Computed values

Crystal, Case, Theory, Remark, Result
GeO2 in non-crystalline form, "one NH3 molecule, guest stationary in the most stable position of one cell, its centre 2.58 Å from the nearest atom of the empty glass, nearest guest–host pair N–Ge at 2.02 Å", r2SCAN+rVV10, a learned potential made the glass, "highest harmonic vibrational wavenumber of the guest in the rigid glass 3470 cm-1; 2nd highest harmonic frequency of the guest (host atoms fixed) 3390 cm-1; ω_harm of the guest (3rd highest mode, fixed host) 3290 cm-1; harmonic wavenumber ν̃ of the 4th highest guest mode in a rigid glass matrix 1630 cm-1; harmonic wavenumber ν̃ of the 5th highest guest mode in a rigid glass matrix 1610 cm-1; harmonic wavenumber ν̃ of the 6th highest guest mode in a rigid glass matrix 1320 cm-1"
amorphous Sc2O3, "one Ne atom, at one cell's bottleneck, in a ring of 4 Sc and 4 O atoms, centred 1.92 Å from the nearest atom of the undisturbed glass, closest contact Ne to O 2.16 Å, at the transition state", r2SCAN+rVV10, a learned potential made the glass, highest harmonic vibrational wavenumber of the guest in the rigid glass 440 cm-1; 2nd highest harmonic frequency of the guest (host atoms fixed) 340 cm-1
MgSiO3 in non-crystalline form, "one Ar atom, guest stationary in the most stable position of one cell, its centre 2.56 Å from the nearest atom of the empty glass, nearest guest–host pair Ar–Mg at 2.56 Å", r2SCAN+rVV10, a learned potential made the glass; bonds of the glass change, "highest harmonic vibrational wavenumber of the guest in the rigid glass 200 cm-1; 2nd highest harmonic frequency of the guest (host atoms fixed) 150 cm-1; ω_harm of the guest (3rd highest mode, fixed host) 120 cm-1"
As2Se3 in non-crystalline form, "one CH4 molecule, guest stationary in the most stable position of one cell, its centre 2.97 Å from the nearest atom of the empty glass, nearest guest–host pair H–Se at 2.78 Å", r2SCAN+rVV10, a learned potential made the glass, "highest harmonic vibrational wavenumber of the guest in the rigid glass 3120 cm-1; 2nd highest harmonic frequency of the guest (host atoms fixed) 3110 cm-1; ω_harm of the guest (3rd highest mode, fixed host) 3100 cm-1; harmonic wavenumber ν̃ of the 4th highest guest mode in a rigid glass matrix 2970 cm-1; harmonic wavenumber ν̃ of the 5th highest guest mode in a rigid glass matrix 1530 cm-1; harmonic wavenumber ν̃ of the 6th highest guest mode in a rigid glass matrix 1520 cm-1"